Simulation summary

PBEsol on r2SCAN+rVV10 geometries gives O-site co-substituted SrTiO3 perovskite (1 N + 1 F, 4-f.u. cell) (lowest arrangement found, stress-free, space group Pm, pseudocubic axes a ≤ b ≤ c) (remark: not checked against measurements; functionals give different space groups) a mean Born effective charge of Sr along a of 2.50 e, a mean Born effective charge of Sr along b of 2.54 e, a mean Born effective charge of Sr along c of 2.57 e, a mean Born effective charge of Ti along a of 6.74 e, a mean Born effective charge of Ti along b of 6.78 e and a mean Born effective charge of Ti along c of 6.17 e.